Calculated properties

compound	system	theory	remark	result
rearranged clean β-Si3N4(0001) following N → 3 Cl substitution at 2.0 sites/nm²	reaction N(surface) + 3 HCl(g) → 3 Cl(surface) + NH3(g), 1.50 nm² surface cell	HSE06//r2SCAN+rVV10	not checked against measurements; a rebuilt layer, which a real surface needn't reach; its edge-sharing tetrahedra may be unusually reactive	average reaction energy from zero to this coverage -7.19 eV; mean reaction energy between 1.3 nm⁻² and this coverage -7.58 eV
previously adsorbate-free (110) face of rutile-structure TiO2 in which 2 fluorine atoms take the place of each of 1.7 oxygen atoms per nm²	reaction O(surface) + 2 HF(g) → 2 F(surface) + H2O(g), 1.15 nm² surface cell	rev-vdW-DF2//r2SCAN+rVV10	not checked against measurements; a rebuilt layer, which a real surface needn't reach; sensitive to the slab's thickness	average reaction energy from zero to this coverage -1.74 eV; mean reaction energy between 0.9 nm⁻² and this coverage -1.67 eV
initially bare Cu(111), after adsorbing 1.5 F per nm²	reaction HF(g) → F(surface) + 1/2 H2(g), 0.66 nm² cell	rev-vdW-DF2//r2SCAN+rVV10	r2SCAN+rVV10 missed its lab check	average reaction energy from zero to this coverage -0.10 eV
initially bare Al(111), after adsorbing 1.2 Cl per nm²	reaction 1/2 Cl2(g) → Cl(surface), 0.83 nm² cell	r2SCAN+rVV10	this method missed its lab check	average reaction energy from zero to this coverage -2.23 eV
initially bare Pt(111), after adsorbing 30.0 H per nm²	reaction H(g) → H(surface), 0.80 nm² cell	RPBE//r2SCAN+rVV10	r2SCAN+rVV10 missed its lab check; a rebuilt layer, which a real surface needn't reach; r2SCAN+rVV10's magnetism here may be an artefact	average reaction energy from zero to this coverage -2.39 eV
F/TiN(100) with 2.8 F atoms nm⁻² adsorbed on the originally clean surface	reaction F(g) → F(surface), 0.71 nm² surface cell	r2SCAN+rVV10	not checked against measurements	average reaction energy from zero to this coverage -5.48 eV
a-InGaZnO4 with surface OH (rearranged structure) after OH → F exchange at 5.2 sites/nm²	reaction OH(surface) + 1/2 F2(g) → F(surface) + 1/2 O2(g) + 1/2 H2(g), 1.16 nm² surface cell	rev-vdW-DF2//r2SCAN+rVV10	not checked against measurements; one patch of a glass that a learned potential made	average reaction energy from zero to this coverage -0.44 eV
Si0.5Ge0.5(100), with OH on each dimer's Si and H on its Ge, on alternate sides of the row, after replacing 2.4 OH per nm² by F	reaction OH(surface) + 1/2 F2(g) → F(surface) + 1/2 O2(g) + 1/2 H2(g), 1.23 nm² surface cell	rev-vdW-DF2//r2SCAN+rVV10	r2SCAN+rVV10 missed its lab check on metals; one random arrangement of the alloy	average reaction energy from zero to this coverage -0.67 eV
Cl/RuAl(110) with 1.0 Cl atoms nm⁻² adsorbed on the originally clean surface	reaction Cl(g) → Cl(surface), 1.00 nm² surface cell	r2SCAN+rVV10	this method missed its lab check; r2SCAN+rVV10's magnetism here may be an artefact	average reaction energy from zero to this coverage -3.79 eV
bare Ag(111) following chlorine adsorption, 13.9 × 10¹⁴ cm⁻² Cl added	reaction 1/2 Cl2(g) → Cl(surface), 0.86 nm² surface cell	RPBE//r2SCAN+rVV10	r2SCAN+rVV10 missed its lab check; a rebuilt layer, which a real surface needn't reach	average reaction energy from zero to this coverage -0.91 eV; mean reaction energy between 10.4 nm⁻² and this coverage -0.84 eV
initially clean AlN(10-10) with 2.2 nm⁻² of N replaced, each by 3 Cl	reaction N(surface) + 3 HCl(g) → 3 Cl(surface) + NH3(g), 0.93 nm² surface cell	RPBE//r2SCAN+rVV10	not checked against measurements	average reaction energy from zero to this coverage -3.94 eV; mean reaction energy between 1.1 nm⁻² and this coverage -3.59 eV
hydroxylated wurtzite ZnO(0001), with 5.6 bridging OH per nm², after replacing 0.9 OH per nm² by Cl	reaction OH(surface) + 1/2 Cl2(g) → Cl(surface) + 1/2 O2(g) + 1/2 H2(g), 1.08 nm² cell	RPBE//r2SCAN+rVV10	not checked against measurements; a rebuilt layer, which a real surface needn't reach; the polar slab has an unscreened field	average reaction energy from zero to this coverage 0.33 eV
clean (100) surface of cubic TaN after uptake of 10.4 Cl atoms/nm²	reaction Cl(g) → Cl(surface), 0.77 nm² surface cell	rev-vdW-DF2//r2SCAN+rVV10	not checked against measurements; a rebuilt layer, which a real surface needn't reach; r2SCAN+rVV10's magnetism here may be an artefact; the slab may be too thin; the starting surface has a lower form	average reaction energy from zero to this coverage -3.76 eV
initially clean Ge(100)-p(2×2) with buckled dimers after adsorption of 1.6 Br atoms per nm²	reaction HBr(g) → Br(surface) + 1/2 H2(g), 1.28 nm² surface cell	r2SCAN+rVV10	this method missed its lab check on metals	average reaction energy from zero to this coverage -1.50 eV
initially bare Ni(111), after adsorbing 14.4 Cl per nm²	reaction HCl(g) → Cl(surface) + 1/2 H2(g), 0.62 nm² cell	rev-vdW-DF2//r2SCAN+rVV10	r2SCAN+rVV10 missed its lab check; a rebuilt layer, which a real surface needn't reach; its electronic state is in doubt	average reaction energy from zero to this coverage -0.47 eV
initially bare monoclinic ZrO2(-111), after adsorbing 10.5 HBr per nm²	reaction HBr(g) → HBr(surface, split or whole), 1.33 nm² cell	RPBE//r2SCAN+rVV10	not checked against measurements; a rebuilt layer, which a real surface needn't reach	average reaction energy from zero to this coverage -0.42 eV; mean reaction energy between 6.8 nm⁻² and this coverage -0.21 eV